r²SCAN+rVV10 predicts that the reaction Si-O-H* + Sn(NMe2)4 → Si-O-Sn(NMe2)3* + HNMe2 (next cycle's ligand exchange; following O-H* + SiCl4 → O-SiCl3* + HCl and then O-SiCl3* + H2O → O-SiCl2(OH)* + HCl and then O-SiCl2(OH)* + H2O → O-SiCl(OH)2* + HCl and then O-SiCl(OH)2* + H2O → O-Si(OH)3* + HCl; the grafted Si is bonded to one O of the surface) on (101) face of α-cristobalite (SiO2) bearing 4.9 single silanols (≡Si–OH) per square nanometre (A_cell = 1.63 nm²) has a TS bond length of the new H-N bond of 1.38 Å, a TS bond length of the new Sn-O bond of 2.51 Å, a TS bond length of the scissile O-H bond of 1.15 Å, a TS bond length of the scissile Sn-N bond of 2.11 Å and a lower bound on the magnitude of the TS imaginary frequency of 564 cm-1.